Simulation summary

With one-shot HSE06 on r²SCAN+rVV10 orbitals and geometries, we obtain for a Pca2_1 HfO₂ (100) slab in vacuum (4 cation layers) (top and bottom surfaces each losing 2 O per 25 Å² cell and gaining 2 F per O lost, polar direction c) (remark: not checked against measurements) a surface energy (mean of both faces, relative to the crystal and free HF and H2O at 0 K) of -1.1 J/m², an energy relative to the bulk monoclinic (P21/c) phase and free HF and H2O at 0 K of -351.6 meV per cation, an energy of the crystal that it was cut from relative to the bulk monoclinic (P21/c) phase of 71.9 meV per cation, an energy change from the bare film (per O replaced by 2 F, taking up HF and giving off H2O, negative if favorable) of -2.019 eV and a change in ionisation energy from the bare film (from the bulk band edge, mean of both faces) of 1.54 eV.
Calculations on an unsupported (112) nanosheet comprising 8 cationic layers of t-Hf₀.₅Zr₀.₅O₂ (P42/nmc) (indexed with a = 3.6 Å, b = 3.6 Å, c = 5.2 Å, Hf and Zr on alternating planes, each surface with 2 × (2 F in place of one O) per 37 Å²) with PBEsol on r²SCAN+rVV10 geometries (remark: not checked against measurements) yield a surface energy (mean of both faces, relative to the crystal and free HF and H2O at 0 K) of -0.5 J/m², an energy relative to the bulk monoclinic (P21/c) phase and free HF and H2O at 0 K of -50.5 meV per cation, an energy of the crystal that it was cut from relative to the bulk monoclinic (P21/c) phase of 106.6 meV per cation and a magnitude of the difference between its faces' vacuum levels of 0.01 eV.
With PBEsol on r²SCAN+rVV10 geometries, we obtain for an unsupported (010) nanosheet comprising 6 cationic layers of m-ZrO₂ (P21/c) (pristine surface, (2×1) cell) (remark: not checked against measurements) a surface energy (mean of both faces) of 1.3 J/m², an energy relative to the bulk monoclinic (P21/c) phase of 371.0 meV per cation and a magnitude of the difference between its faces' vacuum levels of 0.00 eV.